Simulation summary

| formula | space group | functional | result |
|---|---|---|---|
| Ta2Cr3Si | R-3m | r²SCAN | unscreened Drude ħω_p 3.10 eV; lowest plasmon energy 21.86 eV; percentage of solar radiation absorbed by an opaque slab 39 %; daylight transmission at 10 nm thickness 15 %; hyperbolic bandwidth 0.00 eV; mean imaginary dielectric constant ε₂ due to interband transitions at wavelengths of 800 to 2500 nm 50 |
| Mg3TaPt12 | P4/mmm, no. 123 | r²SCAN | unscreened Drude ħω_p 4.14 eV; minimum Drude plasma frequency over polarization directions 3.33 eV; lowest plasmon energy 21.54 eV; negative of the ratio of the real to the imaginary part of the permittivity at 633 nm 0.01; percentage of solar radiation absorbed by an opaque slab 37 %; daylight transmission at 10 nm thickness 12 % |